formula; method; remark; reaction energy with each species adsorbed separately [eV]
CH3N(CH)CH3* + O* → CH3N(C)CH3* + OH* on Ru(0001); r²SCAN+rVV10//rev-vdW-DF2; not checked against measurements; 0.04
dissociation step *Mo(CH2CHCH2)(CO)2 → *Mo(CH2CHCH2)(CO) + *CO on the (321) facet of Mo; r²SCAN+rVV10//rev-vdW-DF2; this method puts whole depositions too far uphill; 0.00